First-principles data

| Compound | Space group | Method | Result |
|---|---|---|---|
| Ba4GaSb4 | P42/nmc | r2SCAN+rVV10 | bare Drude plasma energy 1.80 eV; energy of the lowest-lying plasmon 9.95 eV; solar absorptance of an opaque sample 70 %; T_vis of a 10 nm film 49 %; width of the hyperbolic frequency range 0.00 eV; average imaginary part of the interband relative permittivity (800–2500 nm) 4.6 |
| Sc2Fe2In | C2/m | r2SCAN meta-GGA | bare Drude plasma energy 2.22 eV; lowest bare plasma energy over all polarisations 1.91 eV; energy of the lowest-lying plasmon 13.43 eV; solar absorptance of an opaque sample 46 %; T_vis of a 10 nm film 26 %; width of the hyperbolic frequency range 0.00 eV |
| Mo2Zn9Al3 | P-3m1 | r2SCAN meta-GGA | bare Drude plasma energy 3.84 eV; lowest bare plasma energy over all polarisations 3.76 eV; energy of the lowest-lying plasmon 14.60 eV; solar absorptance of an opaque sample 53 %; T_vis of a 10 nm film 30 %; width of the hyperbolic frequency range 0.00 eV |
| Sc5NiPt4 | P4/mmm | r2SCAN meta-GGA | bare Drude plasma energy 6.71 eV; lowest bare plasma energy over all polarisations 6.21 eV; energy of the lowest-lying plasmon 12.24 eV; plasmonic figure of merit −ε′/ε″ at 633 nm 0.83; solar absorptance of an opaque sample 36 %; T_vis of a 10 nm film 55 % |
| Co3NiRh4 | I4/mmm | r2SCAN meta-GGA | bare Drude plasma energy 6.87 eV; lowest bare plasma energy over all polarisations 6.48 eV; plasmonic figure of merit −ε′/ε″ at 633 nm 0.43; solar absorptance of an opaque sample 28 %; T_vis of a 10 nm film 15 %; width of the hyperbolic frequency range 0.00 eV |
| Sr2PtGa3 | Pmm2 | r2SCAN meta-GGA | bare Drude plasma energy 4.32 eV; lowest bare plasma energy over all polarisations 3.75 eV; energy of the lowest-lying plasmon 3.06 eV; width of the transparent window on the high-energy side of the plasmon 0.00 eV; plasmonic figure of merit −ε′/ε″ at 633 nm 0.52; solar absorptance of an opaque sample 42 % |
| Sr2Zn3 | Cmcm | r2SCAN meta-GGA | bare Drude plasma energy 4.18 eV; lowest bare plasma energy over all polarisations 3.45 eV; energy of the lowest-lying plasmon 10.03 eV; plasmonic figure of merit −ε′/ε″ at 633 nm 1.3; solar absorptance of an opaque sample 28 %; T_vis of a 10 nm film 47 % |
| BaNiAs2 | Fmm2 | r2SCAN meta-GGA | bare Drude plasma energy 3.27 eV; lowest bare plasma energy over all polarisations 0.88 eV; energy of the lowest-lying plasmon 12.67 eV; solar absorptance of an opaque sample 56 %; T_vis of a 10 nm film 49 %; width of the hyperbolic frequency range 0.60 eV |
| Fe2Co2Al | R-3m | r2SCAN meta-GGA | bare Drude plasma energy 6.45 eV; lowest bare plasma energy over all polarisations 6.16 eV; energy of the lowest-lying plasmon 17.29 eV; plasmonic figure of merit −ε′/ε″ at 633 nm 0.13; solar absorptance of an opaque sample 37 %; T_vis of a 10 nm film 26 % |
| NdTl3 | Pm-3m | r2SCAN meta-GGA | bare Drude plasma energy 5.99 eV; energy of the lowest-lying plasmon 10.97 eV; plasmonic figure of merit −ε′/ε″ at 633 nm 0.79; solar absorptance of an opaque sample 27 %; T_vis of a 10 nm film 23 %; average imaginary part of the interband relative permittivity (800–2500 nm) 46 |
| Y2Ni4GeP3 | P4mm | r2SCAN meta-GGA | bare Drude plasma energy 4.28 eV; lowest bare plasma energy over all polarisations 4.10 eV; energy of the lowest-lying plasmon 17.83 eV; solar absorptance of an opaque sample 48 %; T_vis of a 10 nm film 32 %; width of the hyperbolic frequency range 0.00 eV |
| La2Mg4RhPt | Amm2 | r2SCAN meta-GGA | bare Drude plasma energy 3.26 eV; lowest bare plasma energy over all polarisations 2.35 eV; energy of the lowest-lying plasmon 11.37 eV; plasmonic figure of merit −ε′/ε″ at 633 nm 0.01; solar absorptance of an opaque sample 41 %; T_vis of a 10 nm film 24 % |
| DyFe2Si2 | I4/mmm | r2SCAN meta-GGA | bare Drude plasma energy 3.98 eV; lowest bare plasma energy over all polarisations 3.51 eV; energy of the lowest-lying plasmon 17.03 eV; solar absorptance of an opaque sample 47 %; T_vis of a 10 nm film 32 %; width of the hyperbolic frequency range 0.00 eV |
| Pt2CuGe | Fmmm | r2SCAN meta-GGA | bare Drude plasma energy 4.91 eV; lowest bare plasma energy over all polarisations 4.37 eV; energy of the lowest-lying plasmon 17.20 eV; solar absorptance of an opaque sample 42 %; T_vis of a 10 nm film 22 %; width of the hyperbolic frequency range 0.00 eV |
| CoPdP | P4/nmm | r2SCAN meta-GGA | bare Drude plasma energy 2.54 eV; solar absorptance of an opaque sample 49 %; T_vis of a 10 nm film 28 %; average imaginary part of the interband relative permittivity (800–2500 nm) 32 |
| NiRhB | Fdd2 | r2SCAN meta-GGA | bare Drude plasma energy 3.42 eV; lowest bare plasma energy over all polarisations 3.00 eV; energy of the lowest-lying plasmon 23.04 eV; plasmonic figure of merit −ε′/ε″ at 633 nm 0.11; solar absorptance of an opaque sample 42 %; T_vis of a 10 nm film 29 % |
| RhAuSn4 | P4/mmm | r2SCAN meta-GGA | bare Drude plasma energy 5.51 eV; lowest bare plasma energy over all polarisations 5.34 eV; energy of the lowest-lying plasmon 14.07 eV; plasmonic figure of merit −ε′/ε″ at 633 nm 0.20; solar absorptance of an opaque sample 36 %; T_vis of a 10 nm film 20 % |
| Ba2Mg6Al3 | P-62m | r2SCAN meta-GGA | bare Drude plasma energy 3.16 eV; lowest bare plasma energy over all polarisations 2.32 eV; energy of the lowest-lying plasmon 10.32 eV; plasmonic figure of merit −ε′/ε″ at 633 nm 0.15; solar absorptance of an opaque sample 38 %; T_vis of a 10 nm film 28 % |
| Ca2RhPdZn | Imm2 | r2SCAN meta-GGA | bare Drude plasma energy 4.63 eV; lowest bare plasma energy over all polarisations 3.86 eV; energy of the lowest-lying plasmon 8.91 eV; plasmonic figure of merit −ε′/ε″ at 633 nm 0.13; solar absorptance of an opaque sample 45 %; T_vis of a 10 nm film 36 % |
| Mg8PdGa2 | C2/m | r2SCAN meta-GGA | bare Drude plasma energy 5.10 eV; lowest bare plasma energy over all polarisations 4.57 eV; energy of the lowest-lying plasmon 12.24 eV; plasmonic figure of merit −ε′/ε″ at 633 nm 0.64; solar absorptance of an opaque sample 27 %; T_vis of a 10 nm film 14 % |
| TaWNi6 | Pmm2 | r2SCAN meta-GGA | bare Drude plasma energy 3.30 eV; lowest bare plasma energy over all polarisations 2.42 eV; energy of the lowest-lying plasmon 16.25 eV; solar absorptance of an opaque sample 41 %; T_vis of a 10 nm film 12 %; width of the hyperbolic frequency range 0.00 eV |
| La2Pd6Al | R-3m | r2SCAN meta-GGA | bare Drude plasma energy 4.20 eV; lowest bare plasma energy over all polarisations 3.53 eV; energy of the lowest-lying plasmon 9.82 eV; solar absorptance of an opaque sample 48 %; T_vis of a 10 nm film 23 %; width of the hyperbolic frequency range 0.00 eV |
| Y3Mg3Ir2Ag | P-62m | r2SCAN meta-GGA | bare Drude plasma energy 3.26 eV; lowest bare plasma energy over all polarisations 2.70 eV; energy of the lowest-lying plasmon 12.69 eV; plasmonic figure of merit −ε′/ε″ at 633 nm 0.25; solar absorptance of an opaque sample 37 %; T_vis of a 10 nm film 23 % |
| Nb4GaC2 | Cmcm | r2SCAN meta-GGA | bare Drude plasma energy 3.28 eV; lowest bare plasma energy over all polarisations 2.55 eV; energy of the lowest-lying plasmon 21.37 eV; solar absorptance of an opaque sample 44 %; T_vis of a 10 nm film 23 %; width of the hyperbolic frequency range 0.00 eV |